First-principles data

With r²SCAN+rVV10//rev-vdW-DF2, we obtain for Ru(OH) adsorbed on the Ru(10-11) surface (remark: the same calculation in rev-vdW-DF2 missed its lab check) a formation energy E_f with respect to solid ruthenium and gaseous H2O and H2 of -0.21 eV.